[r²SCAN+rVV10] amorphous phase of Ta2O5, reaction Ta-O + CH3OH → Ta-OCH3 + H-O of one molecule with one Ta-O bond, one scissile bond of 1.9 Å selected for a low-lying transition state, with 6 O around the target Ta and 2 Ta around the leaving O, whose other bond is at 130° to it (remark: this method missed its lab check on reaction energies; a learned potential made the glass; other bonds change too; the search is unsure in glasses with a metal; the attacked bond doesn't fully break): free energy of reaction (each gas at 1 bar, 25 °C) = 0.02 eV, free energy of reaction (each gas at 1 bar, 400 °C) = 0.77 eV, free energy of reaction (each gas at 1 bar, 900 °C) = 1.71 eV